Computed values

With DFT-r2SCAN, we obtain for the (0 0 1) surface plane of PdSbF6 (#225) (4.2-Å-thick slab) (remark: doubtful) a DOS within ~0.2 eV of E_F of 0.557 states/eV per atom.
Calculations on GaZr2C (#160) with DFT-HSE06 yield a DOS within ~0.2 eV of E_F of 0.240 states/eV per atom and a ⟨v_F⟩ of 6.282 10⁵ m/s.
With DFT-PBEsol, we obtain for a (100) surface slab of BiAu2Pd2 (thickness ≈ 14 Å, indices referred to the ordered cell) a DOS within ~0.2 eV of E_F of 0.522 states/eV per atom.
Calculations on Sn3Pd4Mg2 (#12) with DFT-PBEsol yield a DOS within ~0.2 eV of E_F of 0.349 states/eV per atom.